Calculated properties

Y$_4$HfC$_4$N [I4/m, No. 87] / PBEsol / electronic DOS in a window of about ±0.4 eV centered on the Fermi energy: 0.587 states/eV per atom / E$_{mix}$ (ref. Y$_4$HfN$_5$ and Y$_4$HfC$_5$, both I4/m): 11.08 meV/atom
Cu3Au-type CrPt$_3$, Ru$_{Pt}$ defect, 1-in-24 replacement / r²SCAN (remark: doubtful) / electronic DOS in a window of about ±0.4 eV centered on the Fermi energy: 1.038 states/eV per atom / spin polarisation near the Fermi level: 45.80 % / total spin magnetic moment of the cell: 21.88 μB / largest local magnetic moment (spin contribution): 3.188 μB
Ta2B [I4/mcm] / HSE06 / electronic DOS in a window of about ±0.4 eV centered on the Fermi energy: 0.325 states/eV per atom
GeSi8C [R3m], Ga substituting for Si (site 1 of 8), 1 in 32 / GFN1-xTB (tight binding) / electronic DOS in a window of about ±0.4 eV centered on the Fermi energy: 0.151 states/eV per atom
Hf$_2$TaC$_2$N [P3m1, No. 156], Va$_{Hf}^{×}$ defect (next to 3 C and 3 N), periodic cell with 54 atoms / r²SCAN / electronic DOS in a window of about ±0.4 eV centered on the Fermi energy: 0.211 states/eV per atom
SrAg$_4$ [I4/mmm, No. 139], Va$_{Ag}^{×}$ defect (8-fold site), periodic cell with 25 atoms / r²SCAN / electronic DOS in a window of about ±0.4 eV centered on the Fermi energy: 0.330 states/eV per atom
Sc2CuSi3 [Fmmm], Zn substituting for Cu, 1 in 6 / r2SCAN+SOC / electronic DOS in a window of about ±0.4 eV centered on the Fermi energy: 0.309 states/eV per atom
Sn4AsTe2S [P2/m], neutral Sn interstitial, 32-atom cell / r²SCAN / electronic DOS in a window of about ±0.4 eV centered on the Fermi energy: 0.246 states/eV per atom
ZrIBr2 [Amm2], neutral Br vacancy (site 3 of 3), 32-atom cell / rVV10 / electronic DOS in a window of about ±0.4 eV centered on the Fermi energy: 0.697 states/eV per atom
Y$_2$ZrZn$_3$ [P-3m1, No. 164], Va$_{Y}^{×}$ defect, periodic cell with 36 atoms / PBEsol / electronic DOS in a window of about ±0.4 eV centered on the Fermi energy: 0.956 states/eV per atom
Sr$_7$In$_3$O$_2$ [P2/m, No. 10], Bi$_{In}$ defect (next to 2 In and 10 Sr), 1-in-6 replacement / r²SCAN / electronic DOS in a window of about ±0.4 eV centered on the Fermi energy: 0.387 states/eV per atom
Ta2Co [I4/mcm] / r²SCAN / electronic DOS in a window of about ±0.4 eV centered on the Fermi energy: 0.871 states/eV per atom
Y$_2$RhAl$_8$ [P4/mmm, No. 123], Zn$_{Al}$ defect (site 3 of 3), Zn doping level: 6.25% / rev-vdW-DF2 / electronic DOS in a window of about ±0.4 eV centered on the Fermi energy: 0.303 states/eV per atom
Hf$_5$FeSb$_2$ [C2/c, No. 15] / HSE06 / electronic DOS in a window of about ±0.4 eV centered on the Fermi energy: 0.631 states/eV per atom
TaNbCu3Al3 [P4mm] / PBEsol / electronic DOS in a window of about ±0.4 eV centered on the Fermi energy: 0.550 states/eV per atom
Ir$_3$Ni$_4$ [I4/mmm, No. 139] / PBEsol / electronic DOS in a window of about ±0.4 eV centered on the Fermi energy: 1.534 states/eV per atom
Pd$_7$AgSe$_2$ [I4/mmm, No. 139] / r2SCAN+D3(BJ)-ATM / electronic DOS in a window of about ±0.4 eV centered on the Fermi energy: 0.611 states/eV per atom
MgYAg$_6$ [C2/m, No. 12], Pb$_{Ag}$ defect (next to 8 Ag, 3 Mg and 1 Y), Pb doping level: 8.33% / LDA / electronic DOS in a window of about ±0.4 eV centered on the Fermi energy: 0.336 states/eV per atom
BaNiSi$_2$ [P2$_1$/m, No. 11] / HSEsol / electronic DOS in a window of about ±0.4 eV centered on the Fermi energy: 0.428 states/eV per atom
Hf2Nb4CN5 [P3m1] / PBEsol / electronic DOS in a window of about ±0.4 eV centered on the Fermi energy: 0.319 states/eV per atom
NbZn$_2$Ga [P4/mmm, No. 123], Va$_{Nb}^{×}$ defect, periodic cell with 32 atoms / PBEsol / electronic DOS in a window of about ±0.4 eV centered on the Fermi energy: 0.236 states/eV per atom
Hf2GaN [R-3m] / r²SCAN / electronic DOS in a window of about ±0.4 eV centered on the Fermi energy: 0.327 states/eV per atom
Sn3Ge11 [R3m], Al substituting for Sn (site 2 of 3), 1 in 9 / PBEsol / electronic DOS in a window of about ±0.4 eV centered on the Fermi energy: 0.111 states/eV per atom
Ti$_2$Co$_3$Al$_3$ [P4mm, No. 99], Va$_{Co}^{×}$ defect (next to 2 Al, 6 Co and 4 Ti), periodic cell with 32 atoms / r2SCAN-L / electronic DOS in a window of about ±0.4 eV centered on the Fermi energy: 0.667 states/eV per atom
Ca2PtGe2 [C2/m], neutral Pt vacancy, 30-atom cell / optB88-vdW / electronic DOS in a window of about ±0.4 eV centered on the Fermi energy: 0.442 states/eV per atom
Ta5AlSi2 [Fmmm], In substituting for Al, 1 in 4 / HISS / electronic DOS in a window of about ±0.4 eV centered on the Fermi energy: 0.194 states/eV per atom
V$_2$Pt$_9$Ga [P4/mmm, No. 123], Ni$_{Pt}$ defect (site 1 of 4), Ni doping level: 11.1% / PBEsol / electronic DOS in a window of about ±0.4 eV centered on the Fermi energy: 0.913 states/eV per atom / spin polarisation near the Fermi level: 46.99 % / total spin magnetic moment of the cell: 1.737 μB / largest local magnetic moment (spin contribution): 1.090 μB
LaYP$_2$ [P4/mmm, No. 123], Va$_{P}^{×}$ defect (next to 2 La and 4 Y), periodic cell with 32 atoms / HSE06 / electronic DOS in a window of about ±0.4 eV centered on the Fermi energy: 0.208 states/eV per atom
Mo$_3$Ge$_4$Si$_2$ [C2/m, No. 12], Ga$_{Ge}$ defect (next to 3 Ge, 5 Mo and 2 Si), 1-in-12 replacement / r²SCAN / electronic DOS in a window of about ±0.4 eV centered on the Fermi energy: 0.226 states/eV per atom
TiTaPtS6 [P1] / rev-vdW-DF2 (remark: doubtful: it relaxed to a cell whose proportions differ from the given one's by over 8%) / electronic DOS in a window of about ±0.4 eV centered on the Fermi energy: 0.419 states/eV per atom
Ba4GeP [Fddd] / PBEsol / electronic DOS in a window of about ±0.4 eV centered on the Fermi energy: 0.642 states/eV per atom
La$_5$Sn$_3$Cl [P6$_3$/mcm, No. 193], Se$_{Cl}$ defect, 1-in-4 replacement / PBEsol / electronic DOS in a window of about ±0.4 eV centered on the Fermi energy: 0.837 states/eV per atom